DFT results

* [CdF<sub>2</sub>(OH)(H<sub>2</sub>O)]⁻ anion in water, distorted tetrahedral, singlet: ωB97M-V/SMD//B3LYP-D4 with no outer waters Cd-F bond order (Wiberg) 0.16, Cd–OH Wiberg bond index 0.27, Cd–OH2 Wiberg bond index 0.08